{"formula": "NiAs-type PtSb", "sg": "P63/mmc", "case": "(11-20) surface, 8.5 Å film", "xc": "AM05", "remark": "doubtful: it includes the strain energy of another functional's geometry", "surface energy [J/m²]": 0.7}
{"formula": "fcc calcium(110) surface", "case": "7.8 Å thick", "xc": "MEAM (force field)", "surface energy [J/m²]": 0.5}